{"formula": "amorphous mixed oxide of indium, gallium and zinc in the atomic proportions 3:1:2", "case": "Zn atom (bonded to 4 O; 2.92 Å from the defect) at interstitial H (charge -1; as a hydroxyl; nearest metals Zn at 2.5 Å, Ga at 2.6 Å, Zn at 2.6 Å, Zn at 2.6 Å and In at 2.7 Å)", "xc": "r2SCAN", "remark": "not checked against measurements; a learned potential made the glass; it may ionize in a larger cell; metals trap two of the electrons, and in HSE06 such forms are almost never as stable as charge +1; includes a lasting rearrangement of the glass; without the cell's charged background, about 0.2 eV higher per unit of positive charge; with the core hole its sign may differ", "initial-state Zn 1s binding-energy shift (relative to its element's mean in the defect-free film) [eV]": 0.26, "initial-state Zn 1s binding-energy shift (relative to the same atom without the defect) [eV]": -0.41}
{"formula": "zinc-blende Si₀.₅Ge₀.₅", "case": "B in an interstitial position, an ordered alloy, net spin 0 μB at charge +1 and 1 μB at charge 0, in a metastable form at charge 0", "xc": "r2SCAN + one-dimensional multiphonon theory with HSE06 coupling", "remark": "one charge is never the lowest (negative U); the carrier changes its orbital on the way; from an extrapolated curve; near or past the s-wave limit, so it only shows fast capture; such values missed their lab check badly, and real capture can be far faster", "direct multiphonon capture cross-section at 300 K (electron capture at charge +1) [cm²]": 1.7e-13}
{"formula": "gaseous MoH2Cl2", "case": "name: dichlorodihydridomolybdenum", "xc": "B2GP-PLYP-D3(BJ)//ωB97X-D3(BJ)", "remark": "not checked against measurements; a ground state's spin is unsure", "adiabatic ionization energy (the cation is rearranged) [eV]": 8.68}
{"formula": "one iron atom on free-standing monolayer 1H-WS₂ with a vacancy of one tungsten and all its six sulfur neighbours", "xc": "HSE06+rVV10 on r2SCAN+rVV10 geometries", "remark": "the same calculation in r2SCAN+rVV10 missed its lab check; the empty opening is metastable", "binding energy (at its deepest site, against the free atom, positive if bound) [eV]": 5.68, "energy relative to an adatom on the pristine sheet (at its deepest site) [eV]": -5.05}
{"formula": "amorphous In-Ga-Zn oxide (In:Ga:Zn = 1:3:2)", "case": "O atom (bonded to 2 Ga and 1 Zn; 2.87 Å from the defect) at interstitial H (charge +1; as a hydroxyl; nearest metals Ga at 2.5 Å, Zn at 2.6 Å, Zn at 2.6 Å, Zn at 2.7 Å and Zn at 2.7 Å)", "xc": "r2SCAN", "remark": "such values missed their lab check; a learned potential made the glass", "quadrupole coupling C_Q of ¹⁷O [MHz]": 4.76, "field-gradient asymmetry η": 0.56}
{"formula": "BHF₂(ads) → BHF(ads) + F(ads) on the Ir(111) surface", "xc": "optB88-vdW//rev-vdW-DF2", "remark": "the same calculation in rev-vdW-DF2 missed its lab check; the path may rise further; only an estimate, as no saddle converged; a reactant or product has no intact minimum; further bonds break past the saddle", "energy of the transition state relative to the gas-phase reactant [eV]": -0.24}
{"formula": "SiMe4 adsorbed on bare Si(100), with buckled dimers (p(2×2))", "case": "coverage 0.85 per nm², intact", "xc": "RPBE-D3//r2SCAN+rVV10", "remark": "the same calculation in r2SCAN+rVV10 missed its lab check", "adsorption energy (negative if bound) [eV]": -0.46}
{"formula": "bare (101̄0)-oriented GaN substrate", "case": "etch step HCl(g) → Cl (on 1 Ga) + H (on 1 N) (HCl splitting its H-Cl bond, starting over Ga and N), 0.99 nm² cell", "xc": "r2SCAN+rVV10", "remark": "not checked against measurements", "reaction energy (from the separated reactants to the product) [eV]": -3.16}